Compound & Symmetry & System & Theory & Ionisation energy [eV] \\
\hline
Ca3Al2Sb4 & Pnnm & (100) surface & DFT-r2SCAN & 3.68 \\
Li2LaGaS4 & I-42m & (100) surface & DFT-r2SCAN & 6.94 \\